According to PBEsol, ZrTiCu2 (P4mm, no. 99) (-0.5% biaxial strain parallel to (001)) has an electronic density of states near the Fermi level (within about 0.4 eV) of 1.128 states/eV per atom, a DOS spin polarization near E_F of -0.10 %, a max. atomic spin moment m_s of 0.644 μ_B, an energy relative to the unstrained structure of -0.007 meV atom⁻¹ and an average in-plane stress (tensile positive) of -0.084 GPa. At the PBE level, Sr2Cu3InO7 (Pmmm, no. 47) shows an electronic density of states near the Fermi level (within about 0.4 eV) of 0.264 states/eV per atom. According to rev-vdW-DF2, TiMo2ReTe8 (P-6m2, no. 187) has an electronic density of states near the Fermi level (within about 0.4 eV) of 0.422 states/eV per atom. At the LDA level, W3AlC2 (P6_3/mmc, no. 194) (lattice parameters set to Ta3AlC2 values) shows an electronic density of states near the Fermi level (within about 0.4 eV) of 0.680 states/eV per atom. According to PBEsol, TaCrN2 (P3m1, no. 156) (ferromagnetic (10-10) sheets with alternating magnetization) has an electronic density of states near the Fermi level (within about 0.4 eV) of 0.634 states/eV per atom and an E − E(FM start) of -17.15 meV per Cr atom. At the LDA level, Zr2Al3C4 (P6_3/mmc, no. 194) shows an electronic density of states near the Fermi level (within about 0.4 eV) of 0.114 states/eV per atom. At the r2SCAN+rVV10 level, NbMo3S8 (Imm2, no. 44) (-0.5% biaxial strain parallel to (001)) (remark: doubtful) shows an electronic density of states near the Fermi level (within about 0.4 eV) of 0.228 states/eV per atom. According to PBEsol, PdAs2 (palladium diarsenide) (Pa-3, no. 205) has an electronic density of states near the Fermi level (within about 0.4 eV) of 0.228 states/eV per atom. According to PBEsol, NbSiC2 (P3m1, no. 156) has an electronic density of states near the Fermi level (within about 0.4 eV) of 0.283 states/eV per atom. According to r2SCAN+rVV10, Sn2SSe3 (P-6m2, no. 187) has an electronic density of states near the Fermi level (within about 0.4 eV) of 0.314 states/eV per atom. According to r2SCAN, In6O (R-3m) has an electronic density of states near the Fermi level (within about 0.4 eV) of 0.296 states/eV per atom. According to PBEsol, Mo3ReS8 (Imm2, no. 44) has an electronic density of states near the Fermi level (within about 0.4 eV) of 0.241 states/eV per atom. At the PBE level, SiNb2N3 (P-3m1) (-2.4% biaxial strain in the (0001) plane) shows an electronic density of states near the Fermi level (within about 0.4 eV) of 0.306 states/eV per atom, an energy relative to the unstrained structure of 24.30 meV atom⁻¹ and an average in-plane stress (tensile positive) of -17.19 GPa. At the PBEsol level, IrCo2NiSi8 (C2/m, no. 12) shows an electronic density of states near the Fermi level (within about 0.4 eV) of 0.283 states/eV per atom. At the r2SCAN level, TaNb2WO8 (Cmm2, no. 35) shows an electronic density of states near the Fermi level (within about 0.4 eV) of 0.381 states/eV per atom. According to revPBE, Ti8C5 (R-3m, no. 166) (external pressure of 8 GPa) has an electronic density of states near the Fermi level (within about 0.4 eV) of 0.486 states/eV per atom. At the LDA level, Pt3Al7 (Im-3m) (-3% biaxial strain in the (110) plane) shows an electronic density of states near the Fermi level (within about 0.4 eV) of 0.250 states/eV per atom and an average in-plane stress (tensile positive) of -7.407 GPa. According to PBEsol, HfTi7Si8 (Pm, no. 6) (-1.5% biaxial strain parallel to (001)) has an electronic density of states near the Fermi level (within about 0.4 eV) of 0.393 states/eV per atom, an energy relative to the unstrained structure of 6.895 meV atom⁻¹ and an average in-plane stress (tensile positive) of -4.560 GPa. According to PBEsol, AuCu5Sn6 (P-3m1) (-1.5% uniaxial strain along [0001]) has an electronic density of states near the Fermi level (within about 0.4 eV) of 0.322 states/eV per atom, an energy relative to the unstrained structure of 2.117 meV atom⁻¹ and a uniaxial stress (+ tensile, − compressive) of -2.273 GPa. According to PBEsol, TiHf2NbO8 (Cmm2, no. 35) has an electronic density of states near the Fermi level (within about 0.4 eV) of 0.402 states/eV per atom, a DOS spin polarization near E_F of 48.09 % and a max. atomic spin moment m_s of 0.446 μ_B. At the MS2 level, WTi2SnS8 (C2/m, no. 12) (+2% [001] uniaxial strain, lateral dimensions fixed) shows an electronic density of states near the Fermi level (within about 0.4 eV) of 0.367 states/eV per atom. According to r2SCAN, HfMo2N3 (C2/m, no. 12) has an electronic density of states near the Fermi level (within about 0.4 eV) of 0.341 states/eV per atom. According to r2SCAN, Mo3VS8 (Pmm2, no. 25) (-0.5% biaxial strain parallel to (010)) has an electronic density of states near the Fermi level (within about 0.4 eV) of 0.231 states/eV per atom. According to r2SCAN, TaMo3S5Se3 (Pm) (-0.75% uniaxial strain along [001]) has an electronic density of states near the Fermi level (within about 0.4 eV) of 0.215 states/eV per atom. According to r2SCAN, Au4Ag5In3 (P3m1, no. 156) (remark: doubtful) has an electronic density of states near the Fermi level (within about 0.4 eV) of 0.240 states/eV per atom. At the WC level, In3Li5O4 (C2/m, no. 12) shows an electronic density of states near the Fermi level (within about 0.4 eV) of 0.184 states/eV per atom. At the PBE level, Ti3W3Al2C4 (P3m1, no. 156) shows an electronic density of states near the Fermi level (within about 0.4 eV) of 0.395 states/eV per atom. At the PBEsol level, NbCoAl (Amm2) (+1% uniaxial strain along [010], other dimensions held) shows an electronic density of states near the Fermi level (within about 0.4 eV) of 0.951 states/eV per atom, an energy relative to the unstrained structure of 1.309 meV atom⁻¹ and a uniaxial stress (+ tensile, − compressive) of 3.365 GPa. At the LDA level, ZnNi2O4 (Fd-3m, no. 227) (remark: doubtful: the average over energy may be far from the value at the Fermi level itself, and can even change the other way) shows an electronic density of states near the Fermi level (within about 0.4 eV) of 0.591 states/eV per atom and a DOS spin polarization near E_F of 67.18 %. At the PBE+D3(BJ) level, ZrTe2 (zirconium(IV) telluride) (Cmce, no. 64) shows an electronic density of states near the Fermi level (within about 0.4 eV) of 0.352 states/eV per atom. According to r2SCAN, SrSiP (R3, no. 146) (remark: doubtful: the average over energy may be far from the value at the Fermi level itself, and can even change the other way) has an electronic density of states near the Fermi level (within about 0.4 eV) of 0.366 states/eV per atom. At the PBEsol level, HfNbTi2O8 (P422) (-2.4% biaxial strain in the (100) plane, other dimensions held) (remark: doubtful: the cells may differ in a second way, such as a distortion that only some of them made, so their differences needn't come from the stated change) shows an electronic density of states near the Fermi level (within about 0.4 eV) of 0.297 states/eV per atom, a DOS spin polarization near E_F of 67.18 %, an energy relative to the unstrained structure of 22.66 meV atom⁻¹ and an average in-plane stress (tensile positive) of -15.57 GPa.